Computed values

Within HSE06, Cu2 In1 [Fd-3m, no. 227] (remark: doubtful) is found to have a density of states within about 0.4 eV of the Fermi level of 0.235 states/eV per atom. Ag2 Bi2 Sr1 [P4/nmm, no. 129] was studied in MACE-MPA-0 (machine-learned potential) (remark: without LO-TO splitting), where its highest zone-center phonon frequency equals 137 cm⁻¹. Within r²SCAN+D3(BJ)-ATM, the (100) surface of YIr2P2 [P4/nmm] (4.1 Å film) is found to have a work function of 4.4 eV. S1 Se2 Sn2 Te1 [Imm2, no. 44] was studied in HSE06, where its density of states within about 0.4 eV of the Fermi level equals 0.138 states/eV per atom. B2 Co1 O6 Sn1 [R-3, no. 148] was studied in r²SCAN, where its largest spin moment on one atom equals 2.683 μB. The (100) surface of MoSi2-type Au2Al [I4/mmm] (11.7 Å film) was studied in MACE-MPA-0 (machine-learned potential), where its surface energy equals 1.1 J/m². Within HSE06, the (010) surface of NbCo6Al5 [Cmmm] (6.1 Å film) (remark: doubtful) is found to have a net magnetic moment of 0.5 μB per atom. Within HSE06, In1 Pd4 Y5 (110) [P4/mmm, no. 123] (4.9 Å thin film) is found to have a work function of 3.0 eV. Within HSE06, a (110) film of ThSe (about 10 Å thick, with Y for the outermost Th) is found to have a density of states within about 0.2 eV of the Fermi level of 0.460 states/eV per atom. The (100) surface of Pb4Se3Te [Imm2] (6.2 Å film) was studied in PBEsol, where its ionization potential equals 4.4 eV. A neutral C-on-Ge antisite (site 1 of 4) in Ge2Si3C2 [Cm] (42-atom cell) was studied in LDA, where its density of states within about 0.4 eV of the Fermi level equals 0.118 states/eV per atom. A neutral vacancy on the P sublattice (site 2 of 3) in Al5 Ga1 P6 [P-4m2, no. 115] (48-site supercell, all Δμ = 0 relative to the elemental phases) was studied in TPSS (remark: doubtful: it includes the strain energy of another functional's geometry), where its formation energy equals 4.3 eV. Within PET-OMat-S (machine-learned potential), NiCu2Zn3 [P4/mmm] is found to have a volume of 13 Å³ per atom. Within r²SCAN, V substituting for Ti in Ti2PtNiCu2Al2 [P-4m2] (1 in 8) is found to have a density of states within about 0.4 eV of the Fermi level of 0.412 states/eV per atom. Within PBEsol, the (100) surface of BaSr2Zn4 [Immm] (6.6 Å film) is found to have a work function of 3.0 eV. Within PBEsol, a neutral vacancy on the Ge sublattice in Cr1 Ge1 Ni1 [Cmcm, no. 63] (24-site supercell, all Δμ = 0 relative to the elemental phases) is found to have a formation energy of 2.6 eV. Heusler Ni₂CuSb (110) (6.3 Å thin film) was studied in r²SCAN, where its mean distance to the nearest neighbour equals 2.477 Å, its distance between the film's outermost nuclei equals 4.610 Å and its shortest distance between two atoms equals 2.414 Å. Within r²SCAN, a neutral vacancy on the Ge sublattice (site 9 of 14) in ordered Sn₀.₁₂₅Ge₀.₈₇₅ [Pm, no. 6] (Ge-rich environment, 32 atoms per supercell) (remark: doubtful: a label or description may not fit the structure that was computed) is found to have a formation energy of 1.8 eV. Au1 Cu1 Hf1 Ti1 (110) [P4mm, no. 99] (6.9 Å thin film) was studied in LDA, where its density of states within about 0.2 eV of the Fermi level equals 0.894 states/eV per atom. Ag4 Cu2 Fr2 S1 Te3 [Cm, no. 8] was studied in PET-MAD-S 1.6 (machine-learned potential) (remark: doubtful: it relaxed to a cell whose proportions differ from the given one's by over 8%), where its shear modulus (Hill average) equals 4.10 GPa, its Young's modulus (Hill average) equals 11.15 GPa, its highest zone-centre vibration of the computed cell equals 358.0 cm⁻¹, its Poisson's ratio (Hill average) equals 0.359, its longitudinal speed of sound in a polycrystal equals 1.856 km/s and its transverse speed of sound in a polycrystal equals 0.869 km/s. Mg1 O4 Se1 (100) [I-4, no. 82] (10.8 Å thin film) was studied in r²SCAN, where its surface energy equals 0.4 J/m². Within HSE06, Al2 Cu1 Ni1 [Fm-3m, no. 225] is found to have a calculated band gap of 0.0 eV. A Co-on-Mn substitution in tau-MnAl (1 of 16 replaced) was studied in PET-OMat-S (machine-learned potential), where its substitution energy equals -0.1 eV. Within HISS+SOC, ordered ScAs₀.₅Sb₀.₅ (110) [P4/mmm, no. 123] (16.9 Å thin film) (remark: doubtful: it includes the strain energy of another functional's geometry) is found to have a surface energy of 0.6 J/m².